| Formula | Space group | System | Functional | Mean density of states in a window of roughly ±0.4 eV centred on EF [states/eV per atom] |
|---|---|---|---|---|
| In4HgSeTe2 | P2/m | Ga atom occupying a Hg lattice site (GaHg), 1 out of 4 | DFT-r2SCAN | 0.336 |